{"formula": "La2Ni4GeSi3", "sg": "P-4m2", "case": "neutral La vacancy, 30-atom cell", "xc": "LDA", "DOS near EF (about ±0.4 eV) [states/eV per atom]": 0.628}
{"formula": "rock-salt TiC", "sg": "Fm-3m", "case": "lutetium-for-titanium substitution, on 1 of 16 sublattice sites", "xc": "PBEsol", "DOS near EF (about ±0.4 eV) [states/eV per atom]": 0.169}
{"formula": "Zn3SeTe2", "sg": "P6_3mc", "case": "(10-10) facet, d_slab = 7.2 Å", "xc": "r2SCAN", "conduction band minimum below the vacuum level [eV]": 3.50}
{"formula": "orthorhombic MgSiN2", "case": "manganese-for-silicon substitution, on 1 of 8 sublattice sites", "xc": "PBEsol", "net spin magnetic moment per cell [μB]": 3, "largest local spin magnetic moment μ_spin [μB]": 2.304}
{"formula": "K5PdO2Br", "sg": "P4/mmm", "case": "neutral antisite palladium on the bromine sublattice, simulation box of 36 atoms", "xc": "r2SCAN+rVV10", "calculated largest gap near EF [eV]": 0.732, "calculated E_LUMO − E_HOMO [eV]": 0.000}
{"formula": "Hf4InN3", "sg": "P6_3/mmc", "case": "phosphorus-for-nitrogen substitution (site 2 of 2), on 1 of 18 sublattice sites", "xc": "r2SCAN+D3(BJ)-ATM", "energy of substitution [eV]": 2.70}
{"formula": "ordered Sr2Mg0.5Zn0.5Sb0.5As1.5", "sg": "Cm", "xc": "HSE06", "average distance from Sb to its 2 nearest neighbors [Å]": 2.902, "average distance from As to its 2 nearest neighbors [Å]": 2.691}
{"formula": "ordered AlP0.8Sb0.2", "sg": "Cm", "case": "gallium-for-aluminum substitution (site 5 of 5), on 1 of 25 sublattice sites", "xc": "r2SCAN", "length of lattice vector a [Å]": 13.15, "lattice constant b [Å]": 3.966, "unit-cell parameter c [Å]": 9.721, "⟨d⟩ from the doped site to its 4 NNs [Å]": 2.475, "relative change in mean atomic volume [%]": -0.065}
{"formula": "Ir2NiCu2Al5", "sg": "Amm2", "case": "cadmium-for-aluminum substitution (next to 6 Al, 6 Cu and 2 Ni), on 1 of 20 sublattice sites", "xc": "r2SCAN", "energy of substitution [eV]": 0.85}
{"formula": "Ba2Ti2PN3", "sg": "Imma", "xc": "r2SCAN", "DOS near EF (about ±0.4 eV) [states/eV per atom]": 0.074}
{"formula": "CoPd3Ni4", "sg": "Pm", "case": "neutral palladium vacancy (next to 7 Ni and 5 Pd), 32-atom supercell, elemental reference states", "xc": "r2SCAN", "E_form [eV]": 1.50}
{"formula": "Ti4Al5", "sg": "I4/mmm", "case": "(110) facet, d_slab = 6.1 Å", "xc": "HISS", "work function φ [eV]": 4.38}